First-principles data

Task: estimate the hybrid DFT (HSE06) result for FLuO (space group R-3m, No. 166).
Answer: calculated minimum direct band gap 6.58 eV

Q: What does hybrid DFT (HSE06) give for BrNbO2 (space group Ama2, No. 40)?
A: The calculated minimum direct band gap is 2.76 eV.

Task: estimate the DFT (r2SCAN) result for Cl4CsGa (space group Pnma, No. 62).
Answer: calculated minimum direct band gap 5.26 eV

Experimentally, Ga0.5In0.5P (alloy, F-43m) has a band gap of 1.9 eV (298 K, direct, random alloy (disordered Ga/In)).
Q: What does hybrid DFT (HSE06) give for chalcopyrite InGaP2 (space group I-42d)?
A: The calculated minimum direct band gap is 2.04 eV.

Task: estimate the hybrid DFT (HSE06) result for 2H-AlCuO2.
Answer: calculated minimum direct band gap 3.94 eV

Task: estimate the hybrid DFT (HSE06) result for CaF6Mg2 (space group P-31m, No. 162).
Answer: calculated minimum direct band gap 9.57 eV and theoretical density 2.96 g/cc

Task: estimate the hybrid DFT (HSE06) result for Li2CdCl4 (space group R-3m).
Answer: calculated minimum direct band gap 4.14 eV

Task: estimate the hybrid DFT (HSE06) result for Ba3Cd2O9Zn4 (space group C2/m, No. 12).
Answer: calculated minimum direct band gap 3.06 eV